Calculated properties

Formula	Symmetry	Case	Functional	Remark	Result
adsorbed H atom on δ-phase Ni2Si(100) (setting b < a < c) with Ni termination and a precoverage of 1.9 Cl per nm²	-	surface cell area 1.05 nm²	r2SCAN+rVV10//rev-vdW-DF2	the same calculation in rev-vdW-DF2 missed its lab check on clean surfaces	energy of formation from H2(g) -0.29 eV; adsorption energy penalty vs. the clean surface (positive = weaker binding) 0.05 eV
amorphous phase of In-Ga-Zn-O with 2:1:3 cation stoichiometry	-	O atom (neighbours Zn at 2.00 Å (which has 4 O), In at 2.12 Å (5 O), In at 2.20 Å (4 O), Zn at 2.27 Å (5 O); 2.88 Å from the defect) at an O vacancy (charge 0; the missing O was bonded to 3 In and 1 Zn; nearest metals Zn at 1.9 Å, In at 1.9 Å, In at 2.1 Å, In at 2.3 Å and Ga at 3.3 Å)	r2SCAN ΔSCF	not checked against measurements; a learned potential made the glass	O 1s chemical shift in binding energy, referenced to the average of all O sites in the defect-free film -0.74 eV
the reaction CH3OH* → CH3* + OH* on Ru(10-15) precovered with 5.9 C2H5 per nm²	-	1.35 nm² cell	RPBE//rev-vdW-DF2	the layer has a lower arrangement that the search missed; the search may have missed a lower arrangement of the layer	apparent activation energy relative to the gas-phase reactant 2.53 eV
gaseous SiEt2	-	name: diethylsilicon	binary-encounter-Bethe (BEB) theory on G0W0 levels//ωB97X-D3(BJ)	not checked against measurements	electron energy at the peak of the ionisation cross section 66 eV
CN* dissociation to C* and N* on the Ir(111) surface in the presence of preadsorbed nitrogen (5.8 atoms/nm²)	-	surface cell area 1.03 nm²	harmonic transition-state theory on rev-vdW-DF2	this method missed its lab check on clean surfaces' barriers; the barrier may be too high, as the path starts above the reactants' lowest state	log10(k_f/s⁻¹) at 200 °C -16.4; log10(k_f/s⁻¹) at 300 °C -11.4; log10(k_f/s⁻¹) at 400 °C -8.0; log10 of the site-normalized backward rate constant in s⁻¹ at unit coverages, 300 °C 0.0
O vacancy near the interface of SiO2 on Si3N4 (model 2)	-	distance to interface 1 = 5.4 Å, in a-SiO2, Si coordination number 2, E_F − E_VBM(a-Si3N4) = 0, μ from the O2 molecule	r²SCAN	one site in one model; not checked against measurements	defect formation energy E_f for q = 0 5.39 eV
oxygen-vacancy–fluorine complex near the interface of an amorphous Al2O3 film on amorphous SiO2	-	0.6 Å deep in a-Al2O3, measured from interface 1	r²SCAN	one site in one model; a lower structure may be missing; includes a wider rearrangement of the stack; an unsure charge correction; not checked against measurements	binding energy relative to interstitial F 4.7 Å into amorphous SiO2, bound positive, Fermi level at the amorphous Al2O3 valence band edge 4.37 eV
bare HfO2(-111) (monoclinic)	-	reaction H2S → SH* + H* (dissociative adsorption), 1.31 nm² supercell	RPBE//r2SCAN+rVV10	not checked against measurements	adsorption energy E_ads of the reactant (negative = exothermic) -0.24 eV; energy change on forming the product from the separated reactants -0.59 eV; E_product − E_separated reactants at the lowest-energy site found -0.87 eV
bare β-Si3N4(10-10)	-	C atom (bonded to 3 H and C) of intact adsorbed acetic acid, coverage 0.76 per nm²	PBEsol ΔSCF on r2SCAN+rVV10 geometries	not checked against measurements; at best metastable, as a reacted form is lower; a bond of the surface opens	C 1s core-level shift with respect to C bound to 3 H and another C in gaseous AcOH -1.61 eV
h-BN	P63/mmc	B on N's site next to Mg on B's site, at the measured lattice, charge -1, atom: Mg with 3 N at 1.93 to 2.24 Å and 1 B at 2.31 Å, part of the defect	HSE06 ΔSCF on r2SCAN geometries	such values missed their lab check, which had only other elements; the frozen core may make Mg's shifts 10 to 20% too large; less sure, as charge may have moved towards the hole	Mg 2p XPS chemical shift vs. Mg on the B site (q = -1) 1.57 eV
nitrided SiO2/4H-SiC (polar faces)	-	O atom (bonded to 2 Si at 1.59 to 1.60 Å with an angle of 139°; 4.8 Å from the defect's centre; 3.5 Å into the amorphous SiO2 from the interface at the C face (000-1) of 4H-SiC) at an O vacancy (charge 0; 4.3 Å into the amorphous SiO2 from the interface at the C face (000-1) of 4H-SiC) in a stack	HSE06	one small model of the interface	O IAO charge (ground state) -0.93 e
Mg at the Rh/TaN coincidence phase boundary, (111) plane of Rh against the Ta-terminated (0001) plane of WC-type TaN	-	most stable site, solute coverage 1 atom per 1.00 nm², 16:13 coincidence cell, 13.9° rotation, TaN strained 1.5% and 1.5%	r²SCAN	an idealized interface, with no sites tried inside the TaN	d_min(Mg-Rh) at the Mg solute 2.66 angstrom; Bader partial charge of the Mg impurity atom 1.61 e; atomic volume of the Mg solute (Voronoi) 14.4 Å3
bare In0.5Ga0.5As(110) slab	-	etch step *AsH2 + *AsH → *As + AsH3(g) (AsH3 forming from AsH2 and a neighbouring AsH; once the site has reacted with 3 HBr), 1.46 nm² surface cell	r2SCAN+rVV10	not checked against measurements; the alloy is an ordered stand-in; the initial surface may have a lower form; the product's form varies between like surfaces	energy of reaction to form the isolated products 1.87 eV; reaction energy with the products still on the surface, before desorption 1.01 eV
Hf–N bond scission in Hf(OH)3-NHHf(OH)3 (oxidized Hf nitride surface cluster) by aqueous HF in the presence of H3O⁺	-	3 extra explicit H2O, [preassociated etchant] = 1 M, via initial coordination of the entering group to the metal	PBE0-D3(BJ)/SMD//B3LYP-D4	this method missed its lab check; the change with temperature is unreliable; the metal has fewer neighbors than in many solids, so may react far more easily than its film; the metal may hold too few waters; ωB97M-V's barriers on metals are below measured ones; forms with a further bridge, which can be much lower, were left out	decadic logarithm of the Eyring–Polanyi rate per bond in s⁻¹ at 80 °C with the pre-formed etchant complex at 1 mol dm⁻³ 3.3
gaseous Bi(NMe2)	-	name: (dimethylamido)bismuth	G0W0@ωB97X-D3(BJ)//ωB97X-D3(BJ)	not checked against measurements; a ground state's spin is unsure	E_B of occupied level 7 (numbered from the HOMO, degenerate levels grouped) 13.1 eV; E_B of occupied level 8 (numbered from the HOMO, degenerate levels grouped) 13.8 eV; E_B of occupied level 9 (numbered from the HOMO, degenerate levels grouped) 14.8 eV; E_B of occupied level 10 (numbered from the HOMO, degenerate levels grouped) 15.0 eV; E_B of occupied level 11 (numbered from the HOMO, degenerate levels grouped) 15.3 eV; E_B of occupied level 12 (numbered from the HOMO, degenerate levels grouped) 17.2 eV
α-cristobalite SiO2(101) surface with 4.9 single silanol groups per nm²	-	band of the O-H stretch of hydrogen-bonded OH bonded to Mo (one mode per cell) at the reacting site after the step O-MoCl3(OH)* + H2O → O-MoCl2(OH)2* + HCl (earlier: MoCl5 binds at O-H and loses Cl as HCl, then H2O replaces the grafted group's Cl with OH, releasing HCl), cell area 1.6 nm²	rev-vdW-DF2	such values missed their lab check in r2SCAN+rVV10; the product may have lower forms	harmonic frequency 3010 cm^-1
EtSH adsorbed on Cu(100), with half a layer of Cl in fourfold hollows (c(2×2))	-	non-dissociative adsorption, θ = 0.99 nm⁻²	r2SCAN+rVV10	not checked against measurements	ΔE_ads (negative means binding) -0.31 eV
the third transition state in the aqueous cleavage of the Sc-N bond of Sc(OH)2(H2O)-NHSc(OH)2(H2O) (a cluster model of ScN) by HF2⁻	-	3 further explicit waters, etchant at 1 mol/L, a path on which the metal first binds the new group; at this point: Sc-N breaks and H transfer	B3LYP-D4/C-PCM	-	imaginary-mode frequency ν_i (magnitude) 272 cm^-1
Mo(C6H6)(CO)3* on CO-precovered Mo(110), 9.1 CO nm⁻²	-	surface cell area 1.75 nm²	rev-vdW-DF2	-	Bader charge on the adsorbate (net) -2.07 e; ΔWF on adsorption -1.03 eV; upper end of the adsorbate's harmonic vibrational spectrum 3128 cm^-1
gas-phase ion-pair formation e⁻ + MnCp(CO)(PF3) → MnCp(CO)⁺ + PF3⁻ + e⁻	-	-	r2SCAN-D4//ωB97X-D3(BJ)	not checked against measurements; a ground state's spin is unsure	reaction threshold energy from thermochemistry at 0 K 8.00 eV
2H-MoSe2	-	copper substituting for molybdenum (CuMo), chemical potentials referenced to the elemental phases	rev-vdW-DF2 with HSE06 band edges	not checked against measurements	defect formation energy at mid-gap 4.63 eV; q minimizing the formation energy E_f(q) at E_F = E_g/2 above the VBM -1 e
gas-phase ligand exchange Ti(CH3)2Cp2 + AlH3 → TiH(CH3)2Cp + AlH2Cp	-	-	ωB97X-D3(BJ)	-	TS entropy at 298 K and 1 bar relative to separated reactants (singlet pathway, step 1 of 2) -162.3 J/(mol K); zero-point energy contribution to the transition-state enthalpy relative to the separated reactants (singlet pathway, step 1 of 2) 12.3 kJ/mol
amorphous Ga2O3	-	Ga atom (bonded to 5 O; 4.00 Å from the defect) at an O vacancy with one H 2.1 Å away (charge -1; as H on metal; the missing O was bonded to 3 Ga; the metals nearest to the vacant site are Ga at 1.4 Å, Ga at 1.6 Å, Ga at 2.2 Å, Ga at 3.2 Å and Ga at 3.6 Å)	HSE06 on r2SCAN geometries	such values missed their lab check; a learned potential made the glass; metals trap two of the electrons	NQCC C_Q for Ga-71 -19.0 MHz
oxygen-vacancy–nitrogen complex near the interface of an amorphous Al2O3 film on amorphous In3GaZn2O8	-	0.4 Å deep in a-Al2O3, measured from interface 2	HISS	one site in one model; includes a wider rearrangement of the stack; an unsure charge correction; the same calculation in HSE06 missed its lab check	(+5/+4) charge transition level above the VBM of amorphous In3GaZn2O8 1.57 eV
perovskite GdScO3	-	(110) film at 0% biaxial strain, space group P-1	r2SCAN+rVV10	not checked against measurements; 4f levels left out	O-projected weight of the valence band edge 0.95; Sc-projected weight of the conduction band edge 0.78; Gd-projected weight of the conduction band edge 0.13; O-projected weight of the conduction band edge 0.09
single Sr atom on free-standing ML 1T-PtS2 with a top-bottom S vacancy pair at the shortest possible separation	-	-	HSE06+rVV10 on r2SCAN+rVV10 geometries	not checked against measurements; the empty opening is metastable	penetration barrier through the sheet from the landing site 2.42 eV
interstitial Rh in amorphous Ge2As3Se5	-	total charge +1, E_F halfway between the band edges, sample mean over cells with the metal at each cell's lowest-energy site	r²SCAN	not checked against measurements; a learned potential made the glass; the guest binds to a flaw of the glass in some cells	E_sol (ref. bulk Rh) -0.17 eV; dissolution energy with respect to a free Rh atom -5.57 eV
the first intermediate in the aqueous cleavage of the Si-O bond of SiF3-OSi(OH)F2 (a cluster model of SiO2) by water (helped by H3PO4)	-	3 further explicit waters, etchant at 1 mol/L, associative path; at this point: adduct	B3LYP-D4/C-PCM	-	Si–O(leaving group) distance 1.639 angstrom
C	Fd-3m	Na on C's site, charge -2, spin 1/2, about C3v symmetry, nucleus: Na with 12 C at 1.86 to 2.57 Å, part of the defect, 1.86 Å from the atom with the most spin	DD-PBE0 on HSE06 geometries	the isotropic part lacks core polarization	²³Na Fermi contact term -16.7 MHz; ²³Na dipolar hyperfine coupling T (A∥ = a_iso + 2T) 38.1 MHz
aqueous binding of C2O4²⁻ to [Ge(H2O)4]²⁺ yielding [Ge(C2O4)(H2O)] + 3 H2O	-	ligand, in any protonation state: oxalate	ωB97M-V/SMD//B3LYP-D4 with 12 explicit outer waters	this method missed its lab check; the method's mean absolute error on like measurements is 2.5 log units	log stability constant (log₁₀ K) at 25 °C 11.4; standard Gibbs free energy change for the reaction at 25 °C -64.9 kJ/mol
antipolar orthorhombic (Pbca) ZrO2 with Mg on 6.25% of the cation sites and compensating vacancies on 3.12% of the O sites	-	clamped to the polar phase's (001) plane at -2% biaxial strain, in its own lowest orientation, one quasi-random Zr30Mg2O62 cell	HSE06 on r2SCAN+rVV10 geometries	not checked against measurements	calculated E_g (counting any defect levels) 5.26 eV
pristine tantalum (110) substrate	-	Si atom (in ClH2Si; bonded to 2 H and Cl, and to 3 Ta of the surface) of the adsorbed product of the step SiH2Cl2 → SiH2Cl* + Cl*, adsorbate coverage of 0.81 per nm²	RPBE ΔSCF on r2SCAN+rVV10 geometries	not checked against measurements; the product may have lower forms	E_B(Si 2p3/2) + Φ(adsorbate-free surface) − E_B(Si 2p3/2, Si bonded to 2 H and 2 Cl in SiH2Cl2 gas) -3.92 eV